First-principles data

The reaction aniline → NHPh* + H* (by N-H scission, opening one of the surface's Si-O bonds) on amorphous SiO2 with 4.1 Si-CH3 per nm² (1.45 nm² cell) was studied in ωB97M-V//r²SCAN+rVV10 (remark: r2SCAN+rVV10 missed its lab check on barriers; may include the release of crowding strain; one patch of a glass that a learned potential made; the saddle covers only part of the step; the slab may have a lower form), where its surface reaction barrier starting from the adsorbed state equals 1.33 eV and its ETS − E(separated reactants) equals 0.41 eV.

Within RPBE//r²SCAN+rVV10, the reaction AsH3(g) → AsH2* + H* (dissociative adsorption) at the two atoms of one dimer (bare Si and bare Si) on clean Si(001)-(2×1) under +1.5% biaxial strain (2.44 nm² cell) (remark: r2SCAN+rVV10 missed its lab check on barriers) is found to have a barrier height referenced to the adsorbed state of 0.50 eV, a saddle-point energy relative to the separated reactants of 0.05 eV and an activation energy for the back reaction of 1.98 eV.